Simulation summary

Task: estimate the RPBE//rev-vdW-DF2 result for C₂H₂* → CHC* + H* on Al/Co-terminated CoAl(110) (remark: not checked against measurements).
Answer: reaction energy for separately adsorbed reactants and products 0.32 eV

Task: estimate the rev-vdW-DF2 result for CH₃CH(CH₃)OH* on Rh(111) (remark: this method missed its lab check on binding energies).
Answer: adsorption free energy in the harmonic approximation at 200 °C and 10 Pa 0.40 eV, adsorption free energy in the harmonic approximation at 300 °C and 10 Pa 0.65 eV and adsorption free energy in the harmonic approximation at 400 °C and 10 Pa 0.89 eV